Calculated properties

Boltzmann equation in r2SCAN predicts that Tb4Ga2O9 (P2_1/c) (temperature: 300) has a mean relative phonon linewidth at room temperature (r2SCAN) of 4.9 % and a wave-like tunneling fraction of the lattice thermal conductivity at room temperature calculated with r2SCAN of 43 %.
Boltzmann equation in r2SCAN predicts that CrWO4 (C2/m) (temperature: 300) has a mean relative phonon linewidth at room temperature (r2SCAN) of 0.8 % and an off-diagonal share of the lattice thermal conductivity at room temperature from r2SCAN Boltzmann transport of 1.09 %.
Boltzmann equation in r2SCAN predicts that TlTaO2F2 (P2_1/c) (temperature: 300) has a mean relative phonon linewidth at room temperature (r2SCAN) of 11.3 %.
Boltzmann equation in r2SCAN gives HgMn2S3 (P3m1) (temperature: 300) a mean relative phonon linewidth at room temperature (r2SCAN) of 5.1 % and an off-diagonal share of the lattice thermal conductivity at room temperature from r2SCAN Boltzmann transport of 8.55 %.
Boltzmann equation in r2SCAN gives Sr2PbZr3O9 (Pnma) (temperature: 300) a mean relative phonon linewidth at room temperature (r2SCAN) of 3.8 % and a wave-like tunneling fraction of the lattice thermal conductivity at room temperature calculated with r2SCAN of 36 %.
Boltzmann equation in r2SCAN predicts that ZnWN2 (P6_3mc) (temperature: 300) has a mean relative phonon linewidth at room temperature (r2SCAN) of 1.2 % and an off-diagonal share of the lattice thermal conductivity at room temperature from r2SCAN Boltzmann transport of 1.56 %.
Boltzmann equation in r2SCAN gives GdAl(BO3)2 (Ibam) (temperature: 300) a mean relative phonon linewidth at room temperature (r2SCAN) of 1.7 % and an off-diagonal share of the lattice thermal conductivity at room temperature from r2SCAN Boltzmann transport of 6.45 %.
Boltzmann equation in r2SCAN predicts that Cs3AsTe3 (P2_13) (temperature: 300) has a mean relative phonon linewidth at room temperature (r2SCAN) of 13.4 %.
Boltzmann equation in r2SCAN gives Sr3Eu3Mg2Si4O16 (P2/c) (temperature: 300) a mean relative phonon linewidth at room temperature (r2SCAN) of 4.2 % and an off-diagonal share of the lattice thermal conductivity at room temperature from r2SCAN Boltzmann transport of 46.41 %.
Boltzmann equation in r2SCAN gives CsMoBr4 (P2_1/c) (temperature: 300) a mean relative phonon linewidth at room temperature (r2SCAN) of 5.9 % and a wave-like tunneling fraction of the lattice thermal conductivity at room temperature calculated with r2SCAN of 46 %.
Boltzmann equation in r2SCAN predicts that CuGe2O5 (Pnma) (temperature: 300) has a mean relative phonon linewidth at room temperature (r2SCAN) of 1.8 % and an off-diagonal share of the lattice thermal conductivity at room temperature from r2SCAN Boltzmann transport of 9.11 %.
Boltzmann equation in r2SCAN predicts that lanthanum oxycarbonate (La2O2(CO3)) (Cmcm) (temperature: 300) has a mean relative phonon linewidth at room temperature (r2SCAN) of 9.4 %.
Boltzmann equation in r2SCAN gives Na2CaTi3W3FeCo5As9 (Cm) (temperature: 300) a mean relative phonon linewidth at room temperature (r2SCAN) of 0.7 % and an off-diagonal share of the lattice thermal conductivity at room temperature from r2SCAN Boltzmann transport of 5.28 %.
Boltzmann equation in r2SCAN predicts that Tb2Hf2O7 (Fd-3m) (temperature: 300) has a mean relative phonon linewidth at room temperature (r2SCAN) of 14.3 %.
Boltzmann equation in r2SCAN predicts that Cs2Hg2ZnSiSe6 (C2/c) (temperature: 300) has a mean relative phonon linewidth at room temperature (r2SCAN) of 8.8 %.
Boltzmann equation in r2SCAN gives cadmium arsenate (Cd3(AsO4)2) (P2_1/c) (temperature: 300) a mean relative phonon linewidth at room temperature (r2SCAN) of 5.4 % and a wave-like tunneling fraction of the lattice thermal conductivity at room temperature calculated with r2SCAN of 47 %.